Computed values

CdI2-type germanium(II) iodide, (01-13) surface by r2SCAN+D4 -> surface energy 0.15 J/m2
Rh/Ir(111), 100 °C, 100 Pa by PBE (remark: counted from water less hydrogen) -> energy of adsorbed O 0.70 eV
trigonal LiAlS2 (lithium aluminum disulfide) (P3m1) by DFT-HSE06 -> calculated band gap 2.68 eV
cubic IrMgLi2 (F-43m), (111) surface, alternative termination by DFT-r2SCAN -> surface energy 1.04 J/m2
tetragonal Ga5CoNb (P4/mmm), H interstitial defect (H_{i}) by BEEF-vdW -> binding energy of one added H atom -0.54 eV, volume that one added H atom takes up 12.7 Å³, change of the cell's net moment with one H atom added 0.00 μB
monoclinic CaTe3O8 (C2/c) by DFT-r2SCAN -> formation energy -1.54 eV/atom
tetragonal GaCs2F5 (I4mm) by DFT-r2SCAN -> density 3.97 g/cm³, cohesive energy 4.07 eV/atom
Na16WMo7O32 (P-43m) by DFT-r2SCAN -> magnetic moment 0.00 μB/atom